Simulation summary

Within PBEsol, Hf<sub>5</sub>S (C2/m) is found to have an atomic volume of 20 A^3/atom.
ordered Mg<sub>0.75</sub>Zn<sub>0.25</sub>O (Cmmm) (biaxial ε<sub>∥</sub> = +2%, (001) plane) was studied in PET-MAD-S 1.6 (machine-learned potential), where its atomic volume equals 10 A^3/atom.
LaSb<sub>2</sub>O<sub>4</sub>I (P4/mmm) was studied in r²SCAN, where its atomic volume equals 18 A^3/atom.
Within r²SCAN, InAl<sub>2</sub>SbAs<sub>2</sub> (Immm) is found to have an atomic volume of 22 A^3/atom.